First-principles data

Crystal	Functional	Dipole moment [D]
gaseous Pt(CH3N(CH3)NH)(MeCp)(CH3)2	ωB97X-D3(BJ)	1.61